Calculated properties

HSE06 gives tetragonal (P42/nmc) HfO2 with Si on 3.12% of the cation sites and uncompensated vacancies on 3.12% of the O sites (stress-free, one quasi-random Hf31SiO62 cell) (remark: the same calculation in r2SCAN+rVV10 missed its lab check; the tetragonal cell is distorted, and is tetragonal only on average; the cell is held, and may deform if free; functionals disagree widely) an orientationally averaged static dielectric constant, clamped cell of 27.8, a smallest principal component of the clamped static dielectric tensor of 18.4, an intermediate principal value of the clamped static dielectric tensor of 31.2 and a greatest principal value of the static relative permittivity tensor at zero strain change of 33.8.
LAK ΔSCF on r2SCAN geometries gives an In atom (with a share of the trapped electrons; neighbours O at 2.06, 2.27, 2.27 and 2.65 Å; nearest metal Ga at 2.91 Å; 3.59 Å from the defect) at interstitial H (charge -1; as a hydroxyl; nearest metals Ga at 2.4 Å, Zn at 2.7 Å, Ga at 2.8 Å, Zn at 2.8 Å and Zn at 3.0 Å) in a-In–Ga–Zn–O with cation ratio In:Ga:Zn = 3:1:1 (remark: not checked against measurements; a learned potential made the glass; it may ionize in a larger cell; metals trap two of the electrons, and in HSE06 such forms are almost never as stable as charge +1; includes a lasting rearrangement of the glass; without the cell's charged background, about 0.2 eV higher per unit of positive charge) an In 3d chemical shift in binding energy, referenced to the average of all In sites in the defect-free film of -0.79 eV.
PBEsol gives one Mo adatom on Mo(110) with substitutional Pt at x = 0.25 in the first atomic layer (remark: not checked against measurements; the added element's arrangement is assumed) an E_a for hopping along the fast-diffusion direction of 1.045 eV and an energy barrier for the exchange mechanism with a surface atom of 1.109 eV.
r2SCAN predicts that an O atom (bonded to 1 In and 2 Ga; 3.49 Å from the defect) at interstitial H (charge -1; as a hydroxyl; nearest metals Ga at 2.4 Å, Zn at 2.6 Å, In at 2.8 Å, Ga at 3.1 Å and Zn at 3.3 Å) in non-crystalline InGaZnO4 (remark: such values missed their lab check; a learned potential made the glass; metals trap two of the electrons, and in HSE06 such forms are almost never as stable as charge +1; includes a lasting rearrangement of the glass) has a NQCC C_Q for ¹⁷O of 5.54 MHz and an EFG asymmetry parameter η of 0.20.
r2SCAN predicts that an O atom (bonded to 3 In; 3.55 Å from the defect) at an O vacancy (charge 0; the missing O was bonded to 3 In; nearest metals In at 1.5 Å, In at 1.9 Å, In at 2.9 Å, In at 3.5 Å and In at 3.7 Å) in a-In–Ga–Zn–O with cation ratio In:Ga:Zn = 4:1:1 (remark: not checked against measurements; a learned potential made the glass; the structure isn't a minimum in HSE06; with the core hole its sign may differ) has an initial-state O 1s core-level shift (CLS) from the mean O binding energy in the defect-free film of 0.05 eV and a change in the atom's initial-state O 1s binding energy on introducing the defect of -0.03 eV.
transition-state theory with Eckart tunneling on r2SCAN-D4//ωB97X-D3(BJ) gives the gas-phase silylation Ru(EtCp)2 + SiH4 → Ru(EtCp)(SiH3) + EtCpH (EtCpH: 1-ethylcyclopentadiene) (remark: not checked against measurements; in ωB97M-V at 300 °C it's limited by the products' separation, so only an upper bound) a log10 k at 100 °C (high-pressure limit, k in cm³ molecule⁻¹ s⁻¹) of -45.8, a log10 k at 200 °C (high-pressure limit, k in cm³ molecule⁻¹ s⁻¹) of -37.3, a log10 k at 300 °C (high-pressure limit, k in cm³ molecule⁻¹ s⁻¹) of -31.8 and a log10 k at 400 °C (high-pressure limit, k in cm³ molecule⁻¹ s⁻¹) of -27.9.
PBE0-D3(BJ)//ωB97X-D3(BJ) predicts that the TaHF⁻ + H dissociation channel of electron attachment to an isolated TaH2F molecule (remark: not checked against measurements) has a thermochemical threshold E_th(0 K) of 2.26 eV.
r2SCAN+rVV10 gives the reaction O-H* + Si2Cl6 → O-Si(SiCl3)Cl2* + HCl (first ligand exchange; SiCl3 = trichlorosilyl) on amorphous SiO2 with 4.1 OH/nm² (in-plane supercell area 1.45 nm²) (remark: this method missed its lab check on barriers; one patch of a glass that a learned potential made) a ΔE‡ (from the adsorbed state) of 0.86 eV, an apparent activation energy (TS relative to the separated reactants) of 0.08 eV, a reverse activation barrier measured from the adsorbed final state of 1.02 eV and an energetic span of the reaction path, desorption included (largest rise from any state to a later one) of 0.86 eV.
DD-r2SCAN predicts that a Hg-for-Hf substitution (Hg_Hf) in monoclinic HfO2 [P21/c] (N↑ − N↓ equivalent to 0 μB at q = +2 and 1 μB at q = +1) (remark: the host also self-traps holes; such values missed their lab check) has a vertical PL energy, valence band hole captured by the defect at q = +1 of 0.15 eV and a vertical photoionization energy for hole emission from charge state +2 of 2.49 eV.
r2SCAN-D4//ωB97X-D3(BJ) gives gaseous MoO(OH)⁻ (triplet, anion of: hydroxooxomolybdenum) an electronic spin-state splitting E_quintet − E_triplet of 0.14 eV.
r2SCAN+rVV10 gives monoclinic P21/c HfO2 co-doped with Gd (6.25%) and Ta (6.25%) on the cation sublattice (stress-free, Hf28Gd2Ta2O64 SQS supercell, one configuration) an average QTAIM atomic charge of Gd of 2.19 e, an average QTAIM atomic charge of Hf of 2.72 e, an average QTAIM atomic charge of Ta of 3.04 e and an average QTAIM atomic charge of O of -1.35 e.
HSE06 gives N-decorated O vacancy near the interface of amorphous Al2O3 on amorphous SiO2 (0.6 Å into the a-Al2O3 from interface 1) (remark: one site in one model; this method missed its lab check) an a_iso (14N, atom with the most spin, q = +2) of 34.0 MHz.